Simulation summary

r2SCAN+rVV10 gives the reaction Ru(dmpd)2 → C14H21Ru* + H* (by C-H scission, on the surface's metal atoms; Ru(dmpd)2 = bis(2,4-dimethylpentadienyl)ruthenium) on bare cubic TaN(100), distorted (1.54 nm² cell) (remark: not checked against measurements; its electronic state is in doubt; other bonds change too; the ideal slab's distortion is peculiar to this cell) a reaction energy with the products still adsorbed, referenced to the separated reactants of -5.43 eV.
rev-vdW-DF2 predicts that the Pt_Cu defect 2.1 Å below the Cu(111) surface (remark: this method missed its lab check on pure metals) has an E_f(Pt_Cu) with respect to solid Pt and Cu of -0.45 eV and a segregation energy relative to the equivalent site 4.1 Å below the surface (negative if this site is favored) of 0.13 eV.
r2SCAN+rVV10 on rev-vdW-DF2 geometries predicts that an ordered monolayer of the phosphonic acid C18H39O3P (R-PO(OH)2 → RPO3* + H2, R = octadecyl) on bare Mo(110) (3.58 molecules per nm², 1 per cell) (remark: not checked against measurements) has a reaction energy per molecule relative to the uncoated surface and gas-phase molecules (negative = favorable) of -4.99 eV and a work function of the bare surface of 4.76 eV.
r2SCAN+rVV10 gives the reaction SiMe3Cl → SiMe3* + Cl* (SiMe3Cl = chlorotrimethylsilane) on pristine TiN(100) (surface cell area 1.16 nm²) (remark: its electronic state is in doubt) a Bader net atomic charge of the reacting Ti at the saddle point of 1.90 e, a Bader net atomic charge of the reacting Si at the saddle point of 2.44 e and a Bader net atomic charge of the reacting Cl at the saddle point of -0.73 e.
r2SCAN+rVV10 predicts that the reaction Hf-O + H2O → Hf-OH + H-O of one molecule with one Hf-O bond in glassy HfO₂ (for cleavage of one 2.08 Å bond selected for a low transition-state energy, where the attacked Hf has 6 O neighbors and the departing O has 3 Hf neighbors, with angles of 106° and 147° to the bond at that O) (remark: a learned potential made the glass; other bonds change too) has a ΔZPE of the pre-reaction complex (vs. free molecule + bare glass) of 0.12 eV.
rev-vdW-DF2 predicts that the reaction NH3* + O* → NH2* + OH* on Si-terminated CoSi2(111) (remark: not checked against measurements) has a ΔE of reaction with adsorbates at infinite separation of -0.56 eV.
DFT-r2SCAN gives an O atom (neighbours Ga at 1.84 Å (which has 4 O), Ga at 1.90 Å (5 O), Ga at 1.91 Å (5 O)) in non-crystalline Ga₂O₃ (quenched sample no. 1, free of defects) (remark: not checked against measurements; a learned potential made the glass) an initial-state ΔBE(O 1s) vs. the O mean in the defect-free film of 0.19 eV.
r2SCAN+rVV10 predicts that one Rh atom on free-standing pristine monolayer 1T-HfS2 (remark: this method missed its lab check) has a binding energy at the global-minimum site with respect to the free atom, positive if bound of 4.20 eV, a transition-state energy for penetration relative to the free atom of -1.72 eV, a formation energy at the most stable site, referenced to bulk Rh of 1.59 eV and an ETS for penetration vs. bulk Rh of 4.06 eV.
PBE0-D3(BJ)//ωB97X-D3(BJ) gives the gas-phase dissociative ionization e⁻ + SiMe2(CF3) → SiMe(CF3) + CH3⁺ + 2 e⁻ (remark: not checked against measurements) a minimum energy thermochemically required for the reaction at 0 K of 12.85 eV.
r2SCAN+rVV10 predicts that amorphous SiO₂ with OH (rearranged, 2.8 HCl adsorbed per nm²) (1.45 nm² supercell) (remark: a rebuilt layer, which a real surface needn't reach; one patch of a glass that a learned potential made) has a N_broken (back bonds, per cell) of 1.
DFT-r2SCAN gives hexagonal SiC in P6₃mc (4H structure, compressive strain applied along [21̄1̄0], other strain components free to relax) (remark: not checked against measurements; approximate; only a few wavevectors were tested) a Cauchy stress at the first lattice instability (elastic type) of 138.0 GPa and a critical engineering compressive strain εc for the first lattice instability of 17.3 %.
DFT-r2SCAN predicts that an O atom (bonded to 1 In, 1 Ga and 1 Zn; 2.77 Å from the defect) at an O vacancy holding one H (charge -1; as H on metal; the missing O was bonded to 3 In and 1 Ga; nearest metals Zn at 1.4 Å, In at 1.8 Å, In at 2.3 Å, Ga at 3.0 Å and Ga at 3.5 Å) in low-density a-InGaZnO₄ (ρ = 5.53 g/cm³) (remark: such values missed their lab check; a learned potential made the glass; metals trap two of the electrons, and in HSE06 such forms are almost never as stable as charge +1; includes a lasting rearrangement of the glass; the sign means little, as η is near 1) has an oxygen-17 quadrupolar coupling C_Q of -5.15 MHz and a quadrupole asymmetry parameter η of 0.90.
non-spin-polarized r2SCAN+rVV10//rev-vdW-DF2 in VASP gives the reaction CH3CHC* → CH2CHC* + H* on TiSi(210) (remark: the same calculation in rev-vdW-DF2 missed its lab check; these minima needn't be the lowest) a forward activation energy from the local minimum immediately preceding the transition state of 0.425 eV and an Ea,rev from the local minimum directly following the TS of 0.020 eV.
ωB97M-V//ωB97X-D3(BJ) gives the vapor-phase ligand metathesis of SiH(CH₃)₃ with SiH₂Cl₂ giving SiCl(CH₃)₃ and SiH₃Cl (remark: not checked against measurements) a ΔH of reaction at 298 K of -21.4 kJ mol⁻¹, a Gibbs free energy change for the reaction at 100 °C and 1 bar of -19.5 kJ mol⁻¹, a Gibbs free energy change for the reaction at 200 °C and 1 bar of -19.0 kJ mol⁻¹, a Gibbs free energy change for the reaction at 300 °C and 1 bar of -18.5 kJ mol⁻¹ and a Gibbs free energy change for the reaction at 400 °C and 1 bar of -18.1 kJ mol⁻¹.
DFT-r2SCAN predicts that the 12 O atoms (those within 4 Å of the defect) at an O vacancy holding one H (charge -1; as H on metal; the missing O was bonded to 2 In and 2 Zn; nearest metals Zn at 1.9 Å, In at 2.1 Å, In at 2.1 Å, Zn at 2.5 Å and In at 3.2 Å) in amorphous In-Ga-Zn-O (In:Ga:Zn = 5:1:6) (remark: not checked against measurements; a learned potential made the glass; it may ionize in a larger cell; metals trap two of the electrons, and in HSE06 such forms are almost never as stable as charge +1; without the cell's charged background, about 0.2 eV higher per unit of positive charge) has an initial-state contribution to the mean oxygen 1s binding-energy shift from the same atoms in the absence of the defect of -0.01 eV.
scalar-relativistic PBE0 predicts that an isolated pair of neutral Cl and Y atoms (lowest electronic state found, spin-unrestricted) (remark: unlike r2SCAN's) has a net number of unpaired electrons at 1 Å of 2, a net number of unpaired electrons at 1.1 Å of 2 and a net number of unpaired electrons at 1.3 Å of 0.00.